Computed values

Sr$_4$Ti$_3$GeO$_{12}$ (P4/mnc) / G0W0 with spin-orbit coupling / calculated E$_{gap}$ 3.83 eV